Simulation summary

Crystal; Space group; measured; Method; Remark; Formation energy [eV/atom]
SnZn2SiO6; R3; -; PBEsol; -; -1.91
ScCsNa2F6; I4/m; -; LDA; doubtful: it includes the strain energy of another functional's geometry; -3.26
Pb2LaNaO6; I-42m; -; MACE-MPA-0 (machine-learned potential); -; -1.71
Pt2Rh; P-3m1; -; PBEsol; -; 0.00
titanium nitride (TiN); -; formation enthalpy = -338 kJ/mol (fcc); revTPSS; -; -1.83
Cu2AgAl; P2/m; -; PBE; -; -0.04
Ga4AsSb3; R3m; -; PBE; doubtful: it includes the strain energy of another functional's geometry; -0.17
Fe2Si; P-3m1; Fe2Si (phase not stated): formation enthalpy = -77.9 kJ/mol, or -0.269 eV/atom; PBE; -; -0.38
ZnSn2S2Se; P3m1; -; PW91; -; -0.44
GaAlO3; R-3c; -; PW91; doubtful: it includes the strain energy of another functional's geometry; -2.30
PbGaAlTe4; I222; -; MACE-MPA-0 (machine-learned potential); -; -0.38
ZrSi3O8; C2; -; RPBE; doubtful: it includes the strain energy of another functional's geometry; -2.76
α-LiGaO2; R-3m; -; LDA; -; -2.28
TiMo4N5; R-3m; -; PBEsol; -; -0.65
Pt3GdCa2As3; I4_1md; -; PBE+U; -; -1.07
CrNaF4; P2_1/c; -; PBE+U; -; -3.08